Calculated properties

At the MACE-MPA-0 (machine-learned potential) level, the point defect Ge_{Si}× in ordered Ge0.5Si0.5O2 (P-42_1m) (relative to the pure elements, supercell of 24 atoms) shows a defect formation enthalpy ΔHf of 3.11 eV.
According to DFT-PBE, the (110) TaRuNiAl surface (P4mm) (8.6 Å thick) has an electron work function of 4.42 eV.